Computed values

With r²SCAN+rVV10, we obtain for monoclinic CaLa3Y2Se6 (space group C2/m, monoclinic) a volume-normalized absorption cross section of a small nanosphere in water (400–700 nm) of 31 μm²/μm³ and a volume-normalized absorption cross section of a small nanosphere in water (700–1350 nm) of 22 μm²/μm³.
Calculations on tetragonal Ba2Au4AlSi3 (space group P-4m2, tetragonal) with r²SCAN yield a volume-normalized absorption cross section of a small nanosphere in water (400–700 nm) of 20 μm²/μm³ and a volume-normalized absorption cross section of a small nanosphere in water (700–1350 nm) of 7.5 μm²/μm³.